{"formula": "Ge2Sb2Te5", "sg": "Cm", "xc": "r²SCAN", "E_f [eV atom⁻¹]": -0.04, "expt.": "Ge2Sb2Te5 (layered tetradymite-like, P-3m1): formation enthalpy = -96.16 kJ/mol (298 K, silver-saturated, extrapolated from 455-505 K, EMF of galvanic cells)"}
{"formula": "AlCu", "sg": "#166", "xc": "DFT-LDA", "remark": "doubtful: it includes the strain energy of another functional's geometry", "E_f [eV atom⁻¹]": -0.11, "expt.": "AlCu (η2, C2/m): formation enthalpy = -39.9 kJ/mol"}
{"formula": "CNSiZr", "sg": "#123", "xc": "AM05", "E_f [eV atom⁻¹]": -0.41}
{"formula": "Al2GaIn2Sb5", "sg": "#160", "xc": "PBEsol+D3", "remark": "doubtful: it includes the strain energy of another functional's geometry", "E_f [eV atom⁻¹]": -0.08}
{"formula": "As2CaCr2O10", "sg": "#70", "xc": "PBE+U", "E_f [eV atom⁻¹]": -2.07}
{"formula": "AgCu5Al2", "sg": "R-3m", "xc": "GGA-PBEsol", "E_f [eV atom⁻¹]": -0.13}
{"formula": "ZrSiC2", "sg": "P63mc", "xc": "r²SCAN", "remark": "doubtful: it includes the strain energy of another functional's geometry", "E_f [eV atom⁻¹]": -0.13}
{"formula": "sodium lanthanum disulfide", "sg": "#141", "case": "initially I41/amd", "xc": "SevenNet-0+D3(BJ) (machine-learned potential)", "E_f [eV atom⁻¹]": -1.98}
{"formula": "NaBi2", "sg": "Fd-3m", "xc": "rSCAN", "remark": "doubtful: it includes the strain energy of another functional's geometry", "E_f [eV atom⁻¹]": -0.14}
{"formula": "Ga3O12Sc3W", "sg": "#146", "xc": "optB86b-vdW", "E_f [eV atom⁻¹]": -2.76}
{"formula": "Ge9Si5", "sg": "#160", "xc": "RPBE", "remark": "doubtful: it includes the strain energy of another functional's geometry", "E_f [eV atom⁻¹]": 0.04}
{"formula": "Cl6CuK2P", "sg": "#225", "xc": "GGA-PBEsol", "E_f [eV atom⁻¹]": -1.15}